monoclinic F5H2K2MnO in P21/m, #11
functional: HSE06
remark: not the ground state
calculated widest gap near the Fermi level: 3.281 eV
calculated gap between filled and empty levels: 3.281 eV
largest spin moment on one atom: 3.466 μB

Cu2CdGeTe4 in I-42m, In substituting for Cu, 1 in 8
functional: HSE06
calculated widest gap near the Fermi level: 0.344 eV
calculated gap between filled and empty levels: 0.000 eV